Calculated properties

DFT (PBEsol) predicts that tetragonal AuAlSe$_{2}$ (I-42d) has a density of 6.648 g/cm^3, a mean nearest-neighbour distance of 2.455 Å, a lattice constant a of 5.833 Å, a cell parameter along the c axis of 11.21 Å and a ⟨d⟩ from the Au site to its 4 NNs of 2.579 Å. DFT (PBEsol) gives monoclinic Fe$_{2}$Pt$_{3}$Pd$_{7}$ (C2/m) (in the unit cell of Fe$_{2}$Pt$_{3}$Ni$_{7}$) a B$_{0}$ of 529 GPa. DFT-LDA gives tetragonal NbVRu$_{4}$Zn$_{2}$ (P4/mmm) (+1% [110] uniaxial strain) an electronic density of states near the Fermi level (within about 0.2 eV) of 0.654 states/eV per atom. WC predicts that tetragonal PtPd$_{2}$Au (P4/mmm) ((001)-plane biaxial strain: +3%, cell clamped out of plane) has an electronic density of states near the Fermi level (within about 0.2 eV) of 1.644 states/eV per atom and a Fermi velocity averaged over the Fermi surface of 2.397 10⁵ m/s. HSE06 hybrid DFT gives Si7Ge2Sn5 (R3m) a computed direct band gap of 0.393 eV. SevenNet-l3i5+D3(BJ) (machine-learned potential) gives rhombohedral Sr$_{3}$Bi$_{2}$O$_{4}$Te$_{2}$ (R-3m) (remark: without LO-TO splitting) a top zone-centre optical mode of 389 cm⁻¹. MACE-MPA-0 (machine-learned potential) gives tetragonal VCo$_{4}$Al$_{3}$ (P4/mmm) (remark: without LO-TO splitting) a top zone-centre optical mode of 368 cm⁻¹. r2SCAN meta-GGA gives cubic ScAuPd$_{4}$ (F-43m) an enthalpy of formation of -0.49 eV per atom. MACE-MPA-0 (machine-learned potential) predicts that trigonal Fe$_{2}$Ga$_{3}$ (P-3m1) has a Hill-averaged shear modulus G$_{H}$ of 48.81 GPa, a modulus of elasticity (Hill average) of 127.2 GPa, an elastic stiffness c11 of 167.0 GPa, an elastic stiffness c12 of 93.12 GPa, an elastic stiffness c13 of 48.85 GPa and an elastic stiffness c33 of 256.8 GPa. HSE06 hybrid DFT predicts that orthorhombic AgSbS$_{2}$ (Pnma) (biaxial ε$_{∥}$ = +0.5%, (010) plane) has a lattice constant a of 6.325 Å, a cell parameter along the b axis of 3.870 Å, a cell parameter along the c axis of 15.76 Å, a density of 5.058 g/cm^3, a mean nearest-neighbour distance of 2.492 Å and a minimum first-shell coordination distance d$_{min}$ of Ag of 2.563 Å. Experiment gives unstrained AgSbS2 (miargyrite, C2/c) a density of 5.25 g/cm³ (specific gravity of mineral). PET-OMat-S (machine-learned potential) predicts that tetragonal EuMnAlIn$_{2}$ (P4/mmm) has a mean atomic volume of 23.8 A^3/atom. G0W0+BSE gives orthorhombic CH$_{3}$SiNO (Pnma) (pressurized to 2 GPa) a lowest direct exciton binding energy of 2.143 eV, an energy of the first bright exciton of 7.008 eV and a BSE refractive index at 589 nm of 1.670.